DFT results

Sc2Be4C5 (C2/m)
functional: DFT (r2SCAN)
density: 3.05 g/cm³
energy relative to competing phases: 102 meV atom⁻¹
E_coh: 5.88 eV/atom
density of states at the Fermi level: 0.02 per eV per atom

IrYSe3 (Pnma, no. 62)
functional: HSE06+D3
ε_s: 19.8

V2CoSe4 (C2/m, no. 12)
functional: Boltzmann equation in r2SCAN
remark: without scattering by spins
max-to-min anisotropy ratio of the phonon thermal conductivity at 300 K from r²SCAN BTE calculations: 1.58
worst-direction phonon thermal conductivity k_ph at 300 K (Boltzmann transport, r2SCAN): 2.70 W/m·K
mean κ_lat at T = 300 K obtained by solving the phonon Boltzmann equation with r2SCAN force constants: 3.64 W/m·K

MoO3 (R3m, no. 160)
functional: r2SCAN+rVV10
elastic shear modulus: 28 GPa
E: 78 GPa

LaAg8Al4 (I4/mmm), (310) surface
functional: DFT (r2SCAN)
surface energy: 1.15 J/m^2

AgSr2O3 (Immm, no. 71), spin-orbit: if heavy
functional: r2SCAN with the coupling to phonons
Sommerfeld constant from r2SCAN with any spin-orbit coupling correction included: 1.74 mJ/(mol K²)

CdNb6Si (F4132, no. 210)
functional: DFT (r2SCAN)
average volume per atom: 17.6 Å³ per atom

Zn2SiO4-III
functional: G₀W₀@r2SCAN, with spin-orbit coupling where it matters, averaged at 300 K, over all directions
G₀W₀ mean hole effective mass m_h*: 2.12 mₑ

YTh3In2 (Fmm2)
functional: DFT (r2SCAN)
E_f: -0.29 eV/atom

Sn2PbO6 (P42/mnm, no. 136)
functional: DFT (r2SCAN)
bulk modulus B: 184 GPa

Y2La2O5 (R-3m, no. 166)
functional: DFT (r2SCAN)
net magnetization: 0.00 Bohr magnetons per atom

ordered Ga0.75Al0.25Te0.25Se0.75 (P3m1, no. 156), carriers: holes
functional: a thermal average over PBEsol's bands (fitted to HSE06's, with spin-orbit coupling)
valence-band conductivity effective mass based on HSE06 bands: 0.291 mₑ